First-principles data

When Pd grain-boundary diffusion in fcc Ir along the Σ5 (210)[001] symmetric tilt boundary is calculated with PBEsol (remark: the same calculation in r2SCAN missed its lab check), the activation energy Q for diffusion parallel to [001], incl. any defect formation is 3.43 eV, the activation energy Q for diffusion parallel to [1-20], incl. any defect formation is 3.44 eV, the change in diffusion activation energy from bulk to boundary (direction of lowest activation energy) is -1.12 eV and the activation energy in the easiest direction minus the bulk value, plus the segregation energy is -1.64 eV.